Computed values

Q: What does HSE06 on r²SCAN geometries give for a Zn atom (bonded to 4 O at 1.95 to 2.16 Å) in amorphous In-Zn-O with In:Zn = 1:1 (defect-free, quenched sample 3) (remark: such values missed their lab check; a learned potential made the glass)?
A: The zinc-67 quadrupolar coupling C_Q is 50.3 MHz.

Q: What does LAK on r²SCAN geometries give for an In atom (bonded to 4 O and 1 H; to 5 O without the defect; 1.93 Å from the defect) at an O vacancy holding two H (charge 0; as two H on metals; the missing O was bonded to 2 In and 2 Zn; nearest metals Zn at 1.9 Å, In at 2.1 Å, In at 2.2 Å, Zn at 3.0 Å and Zn at 3.3 Å) in amorphous In-Zn-O with In:Zn = 1:2 (remark: such values missed their lab check, which had only other elements; a learned potential made the glass)?
A: The ¹¹⁵In NQCC (C_Q) is 278 MHz.

Q: What does B2GP-PLYP-D3(BJ)//ωB97X-D3(BJ) give for the gas-phase dissociative electron attachment e⁻ + Hf(OMe)4(AsH3) → Hf(OMe)3(AsH3)⁻ (rearranged) + OCH3 (remark: not checked against measurements)?
A: The 0 K thermochemical limit for the reaction is 4.65 eV.

Task: estimate the HSE06 result for a-HfO2/a-In2O3 interface with a nearby oxygen vacancy (0.7 Å into the amorphous HfO2 from interface 2, at a site bonded to 2 Hf + 2 In) (remark: one site in one model; one charge is only metastable; a nearby site is lower; a lower state of another sort isn't counted; not converged with the cell's size; a lower structure may be missing; this method missed its lab check; includes rebonding).
Answer: mass-weighted structural difference between the equilibrium geometries in charge states +2 and 0 15.3 amu^½ Å

Q: What does ωB97M-V/SMD//B3LYP-D4 give for the fifth intermediate in the aqueous cleavage of the Si-N bond of SiF3-NHSiH3 (a cluster model of silicon nitride) by water (helped by H2PO4⁻) (3 further explicit waters, etchant at 1 mol/L, associative path; at this point: adduct)?
A: The Si-N WBO (bond to leaving group) is 0.45, the q_IAO(central Si) is 2.00 e, the q_IAO(leaving N) is -0.96 e and the Wiberg bond order of the new Si–O bond is 0.73.

Q: What does r2SCAN give for diamond-structure Ge (Fd-3m) in which Si replaces 1.56% of the atoms (N_Si = 6.8×10²⁰ cm⁻³) (periodic array of neutral dopants, at the undoped r2SCAN lattice) (remark: not checked against measurements)?
A: The calculated strain-only band gap change ΔE_g on doping is 0.007 eV.

Task: estimate the HSE06 result for Mg replacing Ga in wurtzite GaN (P63mc) (charge 0, spin 1/2, about C1 symmetry) (remark: may not be the lowest state of this charge; the cell is far too small for this state).
Answer: N↑ − N↓ summed over all Ga atoms -0.08 electrons, N↑ − N↓ summed over all Mg atoms 0.00 electrons and N↑ − N↓ summed over all N atoms 1.08 electrons

Task: estimate the HSE06 on r²SCAN+rVV10 geometries result for wurtzite GaN co-doped with Mg (16.7% of cation sites) and Si (16.7% of cation sites) (stress-free, one quasi-random Ga32Mg8Si8N48 cell) (remark: this method missed its lab check).
Answer: calculated band gap E_g (counting any defect levels) 3.0 eV

Task: estimate the HISS result for a Si dangling bond (backed by three Si) near the interface of HfO2 on Si(001) (0.6 Å into the Si from interface 1, the upper (001) face of Si against HfO2, total charge 0, reaction: Si• + H2O → Si-OH + H) (remark: one path at one site in one model; the released atom ends up bonded, not free; an end point may not be fully relaxed; more than one step, with one saddle converged; not checked against measurements).
Answer: E_TS − E_IS 1.62 eV and reverse activation energy 1.20 eV

Q: What does r²SCAN+rVV10 give for the band of the bend of GeH bonded to Ge and two Si (mixed with the bend of GeH bonded to three Si; 2 modes per cell) at the reacting site before the step Si-H* + MoO2Cl2 → Si-MoO2Cl* + HCl on Si0.5Ge0.5(100)-(2×1), with one H on each dimer atom (1.2 nm² cell) (remark: one random arrangement of the alloy)?
A: The assigned motion's contribution to the vibrational band is 74 %.

Q: What does LAK on r²SCAN geometries give for an In atom (bonded to 5 O; to 6 O without the defect; 2.89 Å from the defect) at interstitial H (charge -1; as H on metal; nearest metals Zn at 1.7 Å, In at 1.9 Å, In at 2.9 Å, Zn at 3.1 Å and In at 3.5 Å) in amorphous In-Ga-Zn oxide (In:Ga:Zn = 5:1:3) (remark: such values missed their lab check, which had only other elements; a learned potential made the glass; usually not the lowest form at this charge; includes a lasting rearrangement of the glass)?
A: The ¹¹⁵In NQCC (C_Q) is 304 MHz.

Task: estimate the rev-vdW-DF2 result for NiF adsorbed on the (010) surface of NiSi with mixed Ni/Si termination (lattice parameters b < a < c).
Answer: sum of net atomic Bader charges over the adsorbate -0.75 e, adsorbate-induced work function change, one adsorbate per 1.16 nm² 0.32 eV and highest harmonic wavenumber of the adsorbate 461 1/cm